First-principles data

CdSbSe<sub>3</sub> [R-3, #148] / HSE06+D3(BJ) / cell volume per atom 26.1 Å³ per atom
NaSrCaInBr<sub>6</sub> [R3, #146], at the lattice parameters of NaCaCdInBr<sub>6</sub> / DFT-r2SCAN / ⟨d<sub>NN</sub>⟩ 2.890 Å / Sr-site bond length averaged over the 6 nearest neighbours 2.994 Å
Ge<sub>2</sub>BiSbS<sub>5</sub> [Cm, #8] / DFT-r2SCAN / average electron effective mass 0.30 m_0
FePtNi2B2 [Fmm2] / DFT-r2SCAN / density of states within about 0.4 eV of the Fermi energy 0.637 states/eV per atom / electron spin polarization in an energy window around E<sub>F</sub> -29.30 % / highest phonon frequency at q = 0 for the cell used in the calculation 547.5 cm⁻¹ / highest spin moment of any atom 2.672 Bohr magnetons
K<sub>2</sub>SiGeH<sub>6</sub> [Pm, #6] / MACE-MPA-0+D3(BJ) (machine-learned potential) / B<sub>0</sub> 15 GPa
InGa<sub>3</sub>Te<sub>2</sub>Se<sub>2</sub> [R3m, #160], (0001) plane strained biaxially by +0.5% / HSE06+D3(BJ) / lowest Γ-point phonon frequency excluding acoustic modes (imaginary reported as negative) 23.98 cm⁻¹
RbK2H2F [I4/mmm, #139] / DFT-r2SCAN / formation energy -1.15 eV atom⁻¹
Ba4Pb3O10 [I4/mmm] / DFT-PBEsol / density of states within about 0.4 eV of the Fermi energy 0.482 states/eV per atom / polycrystalline shear modulus in the Voigt-Reuss-Hill approximation 56.99 GPa / Young's modulus (Voigt–Reuss–Hill average) 145.1 GPa / C11 201.9 GPa / C12 50.01 GPa / C13 62.32 GPa